Computed values

CaZnOS (calcium zinc oxysulfide) (P6$_{3}$mc), Ca-site La (LaCa), Δμ at the growth limit of lowest defect ΔH$_{f}$
functional: r2SCAN with HSE06 band edges
remark: further charges may be stable
formation energy at the VBM for charge state +1: -2.03 eV
formation energy at the VBM for charge state -1: 5.85 eV

KNb$_{3}$O$_{8}$ (potassium triniobate) (Cmcm), (010) surface plane, outermost layer K, subsurface 2 O, from the bulk band edges
functional: DFT-HSE06
electron affinity (EA): 2.60 eV